Simulation summary

Calculations on P on Si's site next to interstitial F in 4H-SiC [P63mc] (4H polytype, charge +1, spin 1/2, on the quasi-cubic site of Si, about C1 symmetry) with PBEsol on HSE06 geometries (remark: this charge is never the stable one) yield a N↑ − N↓ summed over all C atoms of 0.80 electrons, a N↑ − N↓ summed over all F atoms of 0.09 electrons, a N↑ − N↓ summed over all P atoms of 0.01 electrons and a N↑ − N↓ summed over all Si atoms of 0.10 electrons.
Calculations on lithium at a substitutional site in diamond (C) (charge -2, spin 1/2, about C3v symmetry) with r2SCAN on HSE06 geometries yield a N↑ − N↓ summed over all C atoms of 0.92 electrons and a N↑ − N↓ summed over all Li atoms of 0.08 electrons.
With HSE, we obtain for a complex of carbon at a substitutional site and nitrogen at a substitutional site in diamond-cubic Ge (at the measured lattice, charge 0, spin 1/2, about C3v symmetry) a N↑ − N↓ summed over all C atoms of 0.66 electrons, a N↑ − N↓ summed over all Ge atoms of 0.33 electrons and a N↑ − N↓ summed over all N atoms of 0.01 electrons.
With r2SCAN on HSE06 geometries, we obtain for a complex of substitutional carbon on the oxygen site and substitutional tantalum on the hafnium site in monoclinic HfO2 (charge 0, spin 1/2, on the O site with 4 Hf at a mean 2.20 Å, about C1 symmetry) (remark: this charge is never the stable one) a N↑ − N↓ summed over all C atoms of 0.68 electrons, a N↑ − N↓ summed over all Hf atoms of 0.11 electrons, a N↑ − N↓ summed over all O atoms of 0.22 electrons and a N↑ − N↓ summed over all Ta atoms of -0.01 electrons.
Calculations on a complex of substitutional carbon on the oxygen site and substitutional silicon on the zirconium site in monoclinic O2Zr [P21/c] (charge -1, spin 1/2, on the O site with 4 Zr at a mean 2.21 Å, about C1 symmetry) with HSE (remark: this charge is never the stable one) yield a N↑ − N↓ summed over all C atoms of 0.72 electrons, a N↑ − N↓ summed over all O atoms of 0.17 electrons, a N↑ − N↓ summed over all Si atoms of 0.00 electrons and a N↑ − N↓ summed over all Zr atoms of 0.10 electrons.
Calculations on a complex of substitutional carbon on the oxygen site and substitutional iron on the gallium site in β-Ga2O3 (charge +1, spin 2, on the Ga site with 6 O at a mean 2.00 Å and the O site with 3 Ga at a mean 1.87 Å, about Cs symmetry) with HSE (remark: may be spin-contaminated) yield a N↑ − N↓ summed over all C atoms of -0.41 electrons, a N↑ − N↓ summed over all Fe atoms of 4.02 electrons, a N↑ − N↓ summed over all Ga atoms of 0.01 electrons and a N↑ − N↓ summed over all O atoms of 0.38 electrons.
Calculations on a complex of substitutional carbon on the oxygen site and substitutional lanthanum on the hafnium site in ordered Hf0.5Zr0.5O2 [Pc] (polar orthorhombic phase, Hf and Zr in alternate (001) planes, charge 0, spin 1/2, on the O site with 2 Hf and 2 Zr at a mean 2.19 Å, about C1 symmetry) with HSE (remark: this charge is never the stable one) yield a N↑ − N↓ summed over all C atoms of 0.59 electrons, a N↑ − N↓ summed over all Hf atoms of 0.03 electrons, a N↑ − N↓ summed over all La atoms of 0.02 electrons, a N↑ − N↓ summed over all O atoms of 0.28 electrons and a N↑ − N↓ summed over all Zr atoms of 0.09 electrons.